DFT results

Formula	Case	Method	Remark	Segregation energy from its most stable site in bulk Mo (negative if bound) (most stable site) [eV]
Ni-doped Σ13 (510)[001] symmetric tilt grain boundary of bcc Mo	segregant areal density 1.32 nm^-2	RPBE	the same calculation in r2SCAN missed its lab check	-1.37